formula	symmetry	case	measured	functional	result
YLuSe2F2	R-3m	-	-	r2SCAN+D3(BJ)	electron effective mass 0.51 electron masses
cubic cesium hexafluoroaluminate	-	-1% uniaxial strain along [110]	-	PBE0@PBE	theoretical band gap 9.58 eV
Ir5Sn7	I4mm	+3% uniaxial strain along [001]	-	DFT-PBE	theoretical band gap 0.00 eV
InGa2Al2Sb5	Cm	+0.8% biaxial strain in the (010) plane	-	DFT-PBE	energy relative to the unstrained cell 1.128 meV/atom; mean in-plane stress, positive in tension 0.752 GPa
KNaCo4Se4	C2/m	+0.75% biaxial strain in the (001) plane	-	DFT-PBE	density of states within about 0.2 eV of the Fermi level 0.791 states/eV per atom; spin polarisation near the Fermi level 29.72 %; largest spin moment on one atom 0.976 μB; energy relative to the unstrained cell 0.456 meV/atom; mean in-plane stress, positive in tension 0.600 GPa
Mo6Co8Ni8Ge7	Fm-3m	-	-	DFT-PBE	volume 12.6 Å³ per atom
14H-silicon carbide	P3m1	+3% biaxial strain in the (0001) plane, other dimensions held	unstrained SiC (α, P63mc): hole mass 1 m_e (weighted average)	DFT-PBE	hole mass (harmonic mean over directions) 0.501 m_e; mean in-plane stress, positive in tension 15.37 GPa
CuAu-I ordered InGaAs2	P-4m2	-	-	r2SCAN+rVV10	shear modulus (Hill average) 36.02 GPa; Young's modulus (Hill average) 91.52 GPa; energy relative to the Amm2 structure 3.92 meV/atom; Poisson's ratio (Hill average) 0.271; Vickers hardness (empirical estimate) 5.439 GPa